DFT results

formula & space group & case & functional & result \\
\hline
Ni5Al3 & Pbam & (100) surface, 9.9 Å film & MACE-MPA-0 (machine-learned potential) & specific surface energy 2.26 J/m^2 \\
Fe$_4$CoSi (110) surface & P4/mmm & 7.9 Å thick film & r²SCAN & theoretical bandgap 0.00 eV \\